Computed values

[HSE06-D3(BJ)//r2SCAN+rVV10 with a ωB97M-V cluster correction] single-silanol-terminated (101) surface of α-cristobalite SiO2 with a hydroxyl density of 4.9 nm⁻², etch step (*NH)(*O)2SiF + HF(g) + NH3(g) → (*NH)(*O)SiF2 + *OH + NH3(g) (HF breaking the Si-O back bond, with NH3 as the proton's relay; NH in place of one of the site's O neighbours), cell area 1.63 nm² (remark: not checked against measurements; a lower adsorbed state, with the proton already passed, may exist): energy of co-adsorption of both molecules prior to reaction (exothermic negative) = -1.31 eV
[r2SCAN+rVV10] Si(111) with one H on each top Si atom, etch step (*Si)3SiF + HF(g) + HF(g) → (*Si)2SiF2 + *SiH + HF(g) (HF breaking the Si-Si back bond, with a second HF as the proton's relay), 1.15 nm² supercell (remark: not checked against measurements): E_ads of both molecules together before reaction (negative if bound) = -0.73 eV, overall reaction energy, separated reactants to separated products = -0.63 eV, energy change from the separated reactants to the products as adsorbed, desorption not included = -0.89 eV, reaction energy of the product desorption step = 0.26 eV